Computed values

With RPBE//r2SCAN+rVV10, we obtain for the etch step (*O)3SiF + HF(g) + NH3(g) → (*O)2SiF2 + *OH + NH3(g) (HF breaking the Si-O back bond, with NH3 as the proton's relay) on α-cristobalite SiO2(101) with 4.9 F per nm² (1.63 nm² cell) (remark: r2SCAN+rVV10 missed its lab check on barriers; a higher saddle may lie on the way; the saddle covers only a later part of the step) an activation barrier (from the adsorbed state) of 1.31 eV, a transition-state energy (relative to the separated reactants) of 0.80 eV and an overall barrier (largest rise from any state to a later one, desorption included) of 1.31 eV.